Calculated properties

formula & system & theory & remark & net s spin on the atom (in its PAW sphere) [electrons] & net p spin on the atom (in its PAW sphere) [electrons] \\
\hline
amorphous InGaZnO4 (cooled at 3 K/ps) & O atom (neighbours Zn at 2.00 Å (which has 4 O), Zn at 2.01 Å (5 O), Zn at 2.07 Å (4 O), In at 2.18 Å (5 O); 2.35 Å from the defect) at interstitial H (charge 0; as H on metal; nearest metals Zn at 1.7 Å, Zn at 1.7 Å, Ga at 2.8 Å, In at 3.1 Å and In at 3.2 Å) & LAK on r²SCAN geometries & a learned potential made the glass; the structure isn't a minimum in HSE06; this form is never the stable one in HSE06 & 0.006 & 0.161 \\